DFT results

1. ordered W₀.₄Mo₀.₆SSe (Cm), 2D sheet, 2 ML: rVV10 (remark: doubtful) E_vac − E_CBM 4.39 eV
2. ZrTi2Sn2Se10 (C2/m), sheet, 1 layer: r2SCAN+D3(BJ) E_vac − E_VBM 5.87 eV
3. In₄HfSn₂O₁₂ (P1): r²SCAN onset of the high-absorption region (α ≥ 10/μm) 3.995 eV, reflectance (589 nm) 12.89 %, n(589 nm) 2.121, absorption index k at 589 nm 0.000, n(193 nm) 2.230, absorption index k at 193 nm 0.673
4. Fe3Al2B2 (Cmmm), (100) surface, 5.8 Å film: HSE06 net magnetic moment μ 0.90 μ_B/atom